Calculated properties

Task: estimate the r2SCAN+rVV10 result for Ag6GeMoS8 (Pm, No. 6).
Answer: effective mass of electrons 0.98 m₀

Q: What does DFT (PBEsol) give for Ga3Al2N5 (R3m)?
A: The effective mass of electrons is 0.22 m₀.

Task: estimate the PET-OMat-S (machine-learned potential) result for Ti2HfCN2 (P-3m1, No. 164) (remark: without LO-TO splitting).
Answer: top zone-centre optical mode 624 cm-1

Q: What does DFT-LDA give for Ni2PAs (P-6m2, No. 187)?
A: The volume per atom is 12.7 Å³ per atom.

Q: What does DFT (PBE) give for GaAl3S6 (R3)?
A: The frequency of the lowest Γ-point optical mode (negative values denote imaginary frequencies) is 107.6 cm-1, the average electronic part of the relative permittivity is 8.031, the n_avg (long-wavelength limit, mean over directions) is 2.834 and the signed birefringence (n_ε − n_ω) is 0.040.

Task: estimate the r2SCAN meta-GGA result for TiSiO4 (C2/m, No. 12) (-1.5% uniaxial strain along [010]).
Answer: a-axis lattice constant 9.635 Å, b 3.645 Å, c 7.298 Å, crystal density 3.900 g/cm^3, mean nearest-neighbour (NN) spacing 1.804 Å and shortest center-to-vertex distance in the Ti coordination polyhedron 1.861 Å

Q: What does DFT (PBEsol) give for Ti2B (Fd-3m, No. 227)?
A: The crystal density is 4.180 g/cm^3, the mean nearest-neighbour (NN) spacing is 2.178 Å, the a-axis lattice constant is 8.782 Å and the mean distance between the boron site and the 6 closest atoms is 2.178 Å.

Task: estimate the RPBE result for Rh2NiCu2Al5 (C2/m).
Answer: N(E) within ~0.2 eV of E_F 0.332 states/eV per atom

Q: What does DFT-LDA give for Pt3Fe (Pm-3m) (on the lattice of Ni3Fe)?
A: The N(E) within ~0.2 eV of E_F is 1.236 states/eV per atom and the max. atomic spin moment m_s is 2.080 μ_B.
Experimentally, unstrained Pt3Fe (Cu3Au type, Pm-3m) has an ordered moment of 3.3 μB (for Fe, atomically ordered, neutron diffraction).

Q: What does DFT (PBEsol) give for GeBiInTe4 (I-4m2, No. 119) (remark: doubtful)?
A: The N(E) within ~0.2 eV of E_F is 0.419 states/eV per atom.

Q: What does HSE06 hybrid DFT give for Ga4PAs2Sb (I-42m, No. 121)?
A: The calculated band gap is 1.36 eV.

Task: estimate the SevenNet-l3i5 (machine-learned potential) result for W4Ag (I4/mmm, No. 139) (remark: doubtful: it relaxed to a cell whose proportions differ from the given one's by over 8%).
Answer: volume per atom 16.9 Å³ per atom